First-principles data

We ran DFT-r2SCAN on orthorhombic CaIrSi2 (Cmcm) and found that its logarithmic moment ω_log of the Eliashberg spectral function at the r2SCAN level is 12.7 meV, its clean-limit London penetration depth (r2SCAN) is 48 nm, its intrinsic coherence length ξ0 from r²SCAN is 168 nm, its r2SCAN superconducting gap anisotropy on the Fermi surface is 69 % and its r2SCAN product λ⟨ω²⟩ of EPC constant and mean square phonon frequency is 321 meV².

We ran DFT-PBEsol on hexagonal NaYPd2Bi2 (P63/mmc) and found that its ρ_calc is 8.94 g/cm³ and its total DOS at the Fermi energy is 0.35 per eV per atom.

We ran DFT-r2SCAN on tetragonal Sc3ZrSb2 (I4/mmm) and found that its ΔEf is -0.87 eV atom⁻¹.

When monoclinic Te7O12F4 (C2) is calculated with r2SCAN+rVV10, the theoretical electronic band gap is 3.60 eV.

When orthorhombic Bi(NH2)S (Immm) is calculated with DFT-r2SCAN, the theoretical Kane energy parameter of the lowest vertical band-to-band transition is 6.21 eV and the theoretical absorption onset relative to the band gap is 0.00 eV.

When PtTe (R-3m) is calculated with DFT-PBEsol, the minimum eigenvalue of the electron-phonon resistivity tensor ρe-ph at 300 K is 19.80 μΩ cm, the electrical resistivity anisotropy ratio (max/min) is 3.47, the ρph(77 K) from Ziman's resistivity formula is 5.61 μΩ cm, the relative temperature coefficient of the electron-phonon resistivity, d(ln ρ)/dT, at 300 K is 0.343 % per K, the Drude transport lifetime τtr at T = 300 K is 8.2 fs and the PBEsol plasma energy is 4.79 eV.

When tetragonal AgAlI4 (I41/a) is calculated with r2SCAN+rVV10, the volume per atom is 38.0 Å³/atom.

When trigonal Li2TeCl6 (P-31m) is calculated with DFT-HSE06, the theoretical electronic band gap is 3.49 eV.

When LaCuGeTe2Se (Cmcm) is calculated with DFT-HSE06, the theoretical minimum vertical gap between the valence and conduction bands is 1.14 eV.

We ran DFT-r2SCAN on cubic Nb6InTe (Pm-3) and found that its net magnetization is 0.00 μB per atom.

We ran DFT-HSE06 on monoclinic NaScAs2O7 (C2) and found that its theoretical electronic band gap is 5.89 eV.

We ran r2SCAN+rVV10 on orthorhombic BaYCuTe3 (Cmcm) and found that its ρ_calc is 6.03 g/cm³, its formation energy with respect to competing phases is -34 meV per atom and its cohesive energy per atom is 4.52 eV atom⁻¹.